Computed values

With transition-state theory on r2SCAN+rVV10, we obtain for the reaction Si-Si + H2S → Si-SH + H-Si of one molecule with one Si-Si bond in hydrogenated amorphous silicon carbide (SiC:H) with 42% H (modelled as Si40C44H60) (at one 2.31 Å bond picked as typical, with the attacked Si bonded to 1 H, 2 C and 1 Si, and the leaving Si to 2 C and 2 Si at angles of 103°, 113° and 114° to the bond) (remark: not checked against measurements; the glass is a bond-switching model; other bonds change too; no tunnelling or back reaction) a pre-exponential factor including the ZPE term at 900 °C (log10 of the value in s⁻¹) of 13.2.
With r2SCAN on HSE06 geometries, we obtain for Ti on Hf's site next to a vacancy of Si in HfSiO4 in I41/amd (charge -3, spin 1/2, about Cs symmetry, nucleus: Ti with 6 O at 1.75 to 2.39 Å, part of the defect, 3.73 Å from the atom with the most spin) a Voronoi spin population of the atom of 0.002 electrons.
Calculations on the reaction Ge-Ge + CH3OH → Ge-OCH3 + H-Ge of one molecule with one Ge-Ge bond in GeSe with an amorphous structure (chosen typical bond 2.6 Å, attacked Ge 3×Se + 1×Ge, leaving Ge 2×Se + 1×Ge at 94°, 103° to the bond) with PBE0-D3(BJ) on r2SCAN+rVV10 geometries (remark: not checked against measurements; a learned potential made the glass) yield a pre-reactive complex energy relative to the separated reactants (free molecule and empty glass) of 0.11 eV.
With collision-limit rate theory on PBE0-D3(BJ)//ωB97X-D3(BJ), we obtain for the gas-phase ligand exchange Ta((CH3)3CN)(N(CH3)2)3 + AlH(CH3)2 → TaH((CH3)3CN)(N(CH3)2)2 + Al(N(CH3)2)(CH3)2 (remark: not checked against measurements; no saddle was found, and the real rate may be far lower; the pair may be trapped as a complex) a base-10 logarithm of an upper limit to the limiting high-pressure rate constant k∞ in cm³ molecule⁻¹ s⁻¹ at 100 °C of -9.5, a base-10 logarithm of an upper limit to the limiting high-pressure rate constant k∞ in cm³ molecule⁻¹ s⁻¹ at 200 °C of -9.5, a base-10 logarithm of an upper limit to the limiting high-pressure rate constant k∞ in cm³ molecule⁻¹ s⁻¹ at 300 °C of -9.4 and a base-10 logarithm of an upper limit to the limiting high-pressure rate constant k∞ in cm³ molecule⁻¹ s⁻¹ at 400 °C of -9.4.
With HSE06 on r2SCAN+rVV10 geometries, we obtain for tin-doped ZrO2, monoclinic P21/c polymorph, 6.25% cation-site doping (epitaxial constraint: polar phase (001), biaxial strain -2%, orientation of lowest energy for this phase, 1 SQS, Zr30Sn2O64) (remark: not checked against measurements) a calculated band gap (counting any defect levels) of 5.23 eV.
Calculations on vacancy-mediated Be diffusion in tetragonal tungsten disilicide (WSi2) in I4/mmm, tetragonal (on the Si sublattice, in a pair with one Si vacancy) with optB86b-vdW on r2SCAN geometries (remark: not checked against measurements; may not be converged with the cell's size) yield a solute–vacancy binding energy (positive = attractive) of -0.36 eV.
With TASK on r2SCAN+rVV10 geometries, we obtain for a shorted capacitor of tetragonal (P4mm) BaTiO3 (001) on SrO-ended SrRuO3(001) and under Ir(001) (17 cation planes thick, ending in TiO2, cubic perovskite SrRuO3 and fcc Ir strained to fit the film, abrupt single-domain model, polarized away from the top interface) (remark: not checked against measurements; sensitive to spin; a band edge is near the Fermi level in r2SCAN+rVV10, so carriers may spill into the film) an out-of-plane electric field Ez inside the film (negative if antiparallel to P) of -0.9 MV/cm.
Calculations on the aqueous cleavage of the Si-H bond in SiH2(NH2)-H (cluster model of H-rich nitride or polysilazane) by HF2⁻ (plus 3 explicit H2O, etchant conc. 1 M, proceeding associatively) with PBE0-D3(BJ)/SMD//B3LYP-D4 (remark: this method missed its lab check) yield a relative Gibbs energy of the pre-reactive complex (25 °C, separated reactants as zero) of 27.6 kJ mol⁻¹, a Gibbs energy of activation Δ‡G for TS1 measured from the isolated reactants (formation of the Si-F bond, 25 °C) of 41.2 kJ mol⁻¹, a relative Gibbs energy of intermediate 1 (adduct, 25 °C, separated reactants = 0) of -27.4 kJ mol⁻¹, a G(TS2) − ΣG(isolated reactants) for the Si–F bond-forming step at 25 °C of 12.2 kJ mol⁻¹, a G(INT2, adduct) − G(separated reactants) at 25 °C of -6.4 kJ mol⁻¹ and a free energy at 25 °C of the third activated complex (cleavage of the Si-H bond) with the separated reactants taken as zero of 36.5 kJ mol⁻¹.
Calculations on NH2NH adsorbed on Ir(211) precovered with 1.6 (Cp) per nm² (1.82 nm² cell) with rev-vdW-DF2 (remark: this method missed its lab check on clean surfaces) yield a ΔEf [NH3(g)/H2(g) reference] of 0.32 eV.
Calculations on Si on As's site next to Zn on Ga's site in zinc-blende GaAs in F-43m (charge -1, spin 1/2, about C3v symmetry, nucleus: Zn with 3 As at 2.43 Å and 1 Si at 2.55 Å, part of the defect, 2.55 Å from the atom with the most spin) with DD-PBE0 on HSE06 geometries (remark: the isotropic part lacks core polarization) yield an isotropic hyperfine coupling constant of ⁶⁷Zn of 1.65 MHz and an axial hyperfine parameter b(⁶⁷Zn) (where A∥ = a + 2b) of 9.47 MHz.
With RPBE on rescaled r2SCAN geometries, we obtain for an unsupported nanowire of diameter 0.98 nm with its axis along [100], made of orthorhombic platinum silicide (PtSi) in Pnma, orthorhombic (wire stoichiometry Pt14Si14, 28 atoms in the 1D unit cell) (remark: this method missed its lab check on elements' work functions; partly reconstructed from the ideal cut) a work function of 4.69 eV.
Calculations on the aqueous-phase ligand exchange between [ReO3(OH)(H2O)] and C6H6O2 yielding [ReO3(C6H5O2)(H2O)] + H2O (ligand, in any protonation state: catecholate) with PBE0-D3(BJ)/SMD//B3LYP-D4 with 12 explicit outer waters (remark: not checked against measurements, and ωB97M-V/SMD's mean absolute error on binding constants is 2.5 log units; a species may have a lower form; a species often fell apart among outer waters) yield a log10 equilibrium constant (25 °C) of 1.4.